Ge2La6STe3 [P-1, no. 2], neutral vacant lanthanum site (Va_La) (next to 3 Ge and 3 Te), calculated in a cell of 36 atoms
functional: r²SCAN
mean outward displacement of first-shell atoms from the defect site: 0.060 Å
maximum atomic displacement in the host lattice: 0.155 Å

TiTa2VSi8 [C2], neutral Ta vacancy, 36-atom cell
functional: r²SCAN
mean outward displacement of first-shell atoms from the defect site: -0.120 Å
maximum atomic displacement in the host lattice: 0.236 Å

Ba3Cu2Si4 [C2/m, no. 12], neutral silicon on the copper site (Si_Cu), calculated in a cell of 27 atoms
functional: r²SCAN
mean outward displacement of first-shell atoms from the defect site: 0.015 Å
maximum atomic displacement in the host lattice: 0.062 Å

Au2CaSr2 [P4/mbm, no. 127], neutral vacant gold site (Va_Au), calculated in a cell of 40 atoms
functional: r²SCAN
mean outward displacement of first-shell atoms from the defect site: 0.058 Å
maximum atomic displacement in the host lattice: 0.135 Å

titanium orthosilicate [F-43m, no. 216], neutral vacant oxygen site (Va_O), calculated in a cell of 24 atoms
functional: r²SCAN
mean outward displacement of first-shell atoms from the defect site: -0.224 Å
maximum atomic displacement in the host lattice: 0.295 Å

SbTeU [P4/nmm, no. 129], neutral vacant uranium site (Va_U), calculated in a cell of 24 atoms
functional: PBEsol
mean outward displacement of first-shell atoms from the defect site: -0.025 Å
maximum atomic displacement in the host lattice: 0.046 Å

NbPt14Ta [P4/mmm, no. 123], neutral tantalum on the platinum site (Ta_Pt) (site 4 of 5), calculated in a cell of 32 atoms
functional: r²SCAN
mean outward displacement of first-shell atoms from the defect site: -0.001 Å
maximum atomic displacement in the host lattice: 0.083 Å

NiRh4Sb3Sr2 [P-4m2, no. 115], neutral vacant antimony site (Va_Sb) (4-fold site), calculated in a cell of 30 atoms
functional: r²SCAN
mean outward displacement of first-shell atoms from the defect site: -0.528 Å
maximum atomic displacement in the host lattice: 1.357 Å

CuMnZrS4 [Imma], neutral Cu-on-Zr antisite, 28-atom cell
functional: r²SCAN
mean outward displacement of first-shell atoms from the defect site: -0.088 Å
maximum atomic displacement in the host lattice: 0.129 Å

Hf6VSb2 [P31m], neutral Sb vacancy, 27-atom cell
functional: r²SCAN
mean outward displacement of first-shell atoms from the defect site: -0.012 Å
maximum atomic displacement in the host lattice: 0.177 Å

Ga3O2Sc9 [P-3m1, no. 164], neutral vacant scandium site (Va_Sc) (13-fold site), calculated in a cell of 28 atoms
functional: r²SCAN
mean outward displacement of first-shell atoms from the defect site: -0.040 Å
maximum atomic displacement in the host lattice: 0.332 Å

C6NH6Br3 [P2_1/m, no. 11], neutral vacant hydrogen site (Va_H) (site 3 of 5), calculated in a cell of 32 atoms
functional: r²SCAN+D3(BJ)
mean outward displacement of first-shell atoms from the defect site: 0.078 Å
maximum atomic displacement in the host lattice: 0.085 Å

Ge3Si3Sn4 [Cm, no. 8], neutral vacant tin site (Va_Sn) (next to 4 Ge), calculated in a cell of 30 atoms
functional: r²SCAN
mean outward displacement of first-shell atoms from the defect site: -0.759 Å
maximum atomic displacement in the host lattice: 2.521 Å

Ta3W13 [Amm2], neutral Ta vacancy (next to 1 Ta and 7 W), 32-atom cell
functional: r²SCAN
mean outward displacement of first-shell atoms from the defect site: -0.046 Å
maximum atomic displacement in the host lattice: 0.100 Å

MoMnCo2 [P4/mmm], neutral Mn vacancy, 32-atom cell
functional: r²SCAN
remark: doubtful
mean outward displacement of first-shell atoms from the defect site: -0.032 Å
maximum atomic displacement in the host lattice: 0.042 Å

CoGaPdTi [I-4m2, no. 119], neutral vacant titanium site (Va_Ti), calculated in a cell of 32 atoms
functional: r²SCAN
mean outward displacement of first-shell atoms from the defect site: -0.023 Å
maximum atomic displacement in the host lattice: 0.107 Å

Hf3N6TaZr2 [P3m1, no. 156], neutral hafnium on the zirconium site (Hf_Zr) (site 2 of 2), calculated in a cell of 48 atoms
functional: r²SCAN
mean outward displacement of first-shell atoms from the defect site: -0.021 Å
maximum atomic displacement in the host lattice: 0.021 Å

strontium gallate [Ama2, no. 40], neutral vacant oxygen site (Va_O) (site 1 of 3), calculated in a cell of 42 atoms
functional: HSE06
mean outward displacement of first-shell atoms from the defect site: -0.299 Å
maximum atomic displacement in the host lattice: 0.346 Å

MgSn2Y [P4/mmm, no. 123], neutral vacant magnesium site (Va_Mg), calculated in a cell of 32 atoms
functional: r²SCAN
mean outward displacement of first-shell atoms from the defect site: -0.014 Å
maximum atomic displacement in the host lattice: 0.070 Å

CdHg5Se2Te4 [Cm, no. 8], neutral mercury on the selenium site (Hg_Se) (next to 4 Hg), calculated in a cell of 36 atoms
functional: PBEsol
mean outward displacement of first-shell atoms from the defect site: 0.189 Å
maximum atomic displacement in the host lattice: 0.506 Å

C5Si4Ti [I-4, no. 82], neutral silicon on the carbon site (Si_C) (next to 3 Si and 1 Ti), calculated in a cell of 40 atoms
functional: HSE06
mean outward displacement of first-shell atoms from the defect site: 0.326 Å
maximum atomic displacement in the host lattice: 0.638 Å

Ba2Se4Ti [P2_1/m, no. 11], neutral vacant selenium site (Va_Se) (site 2 of 3), calculated in a cell of 28 atoms
functional: r²SCAN
mean outward displacement of first-shell atoms from the defect site: -0.037 Å
maximum atomic displacement in the host lattice: 0.361 Å

Ag4Ba2Ge3Sn [P-4m2, no. 115], neutral vacant silver site (Va_Ag) (site 3 of 3), calculated in a cell of 40 atoms
functional: r²SCAN
mean outward displacement of first-shell atoms from the defect site: -0.155 Å
maximum atomic displacement in the host lattice: 0.501 Å

Co2RhTi [P4/mmm, no. 123], neutral vacant titanium site (Va_Ti), calculated in a cell of 32 atoms
functional: r²SCAN
mean outward displacement of first-shell atoms from the defect site: -0.070 Å
maximum atomic displacement in the host lattice: 0.082 Å

AuPd14Zr [P4/mmm, no. 123], neutral vacant palladium site (Va_Pd) (site 5 of 5), calculated in a cell of 32 atoms
functional: r²SCAN
mean outward displacement of first-shell atoms from the defect site: -0.045 Å
maximum atomic displacement in the host lattice: 0.069 Å

GaAl4P2As3 [Imm2], neutral P vacancy (next to 4 Al), 30-atom cell
functional: r²SCAN
mean outward displacement of first-shell atoms from the defect site: -0.191 Å
maximum atomic displacement in the host lattice: 0.262 Å

As2Ga4In3P5 [Cm, no. 8], neutral phosphorus on the indium site (P_In) (site 3 of 3), calculated in a cell of 42 atoms
functional: r²SCAN
mean outward displacement of first-shell atoms from the defect site: -0.051 Å
maximum atomic displacement in the host lattice: 0.157 Å

AlCa2Cu4Ge3 [P-4m2, no. 115], neutral vacant germanium site (Va_Ge) (5-fold site), calculated in a cell of 30 atoms
functional: r²SCAN
mean outward displacement of first-shell atoms from the defect site: 0.017 Å
maximum atomic displacement in the host lattice: 0.180 Å

aluminum arsenide, neutral vacant arsenic site (Va_As), calculated in a cell of 54 atoms
functional: r²SCAN
mean outward displacement of first-shell atoms from the defect site: -0.176 Å
maximum atomic displacement in the host lattice: 0.176 Å

HfO8SrV2 [P-3m1, no. 164], neutral vacant oxygen site (Va_O) (1-fold site), calculated in a cell of 36 atoms
functional: r²SCAN
mean outward displacement of first-shell atoms from the defect site: 0.225 Å
maximum atomic displacement in the host lattice: 0.362 Å

Sc2PdZn5 [P21/m], neutral Zn vacancy (10-fold site), 32-atom cell
functional: PBEsol
mean outward displacement of first-shell atoms from the defect site: -0.198 Å
maximum atomic displacement in the host lattice: 1.399 Å

MgO6WZn2 [R3, no. 146], neutral vacant zinc site (Va_Zn) (6-fold site), calculated in a cell of 40 atoms
functional: PBEsol
mean outward displacement of first-shell atoms from the defect site: 0.178 Å
maximum atomic displacement in the host lattice: 0.732 Å